| Compound | Symmetry | Functional | Result |
|---|---|---|---|
| tetragonal Ba3In2O5F2 | I4/mmm, tetragonal | r²SCAN | theoretical electronic band gap 2.4 eV |
| tetragonal lithium iron selenide (LiFeSe2) | I-42d, tetragonal | r²SCAN | density ρ 3.98 g/cm³; E_coh 3.62 eV per atom |
| CdZnS2 | Pna21 | r²SCAN | high-frequency dielectric constant ε∞ (r2SCAN) 5.44 |
| orthorhombic intermetallic ZrIr2Cu | Pmmn, orthorhombic | r²SCAN | net magnetization 0.0 μ_B/atom |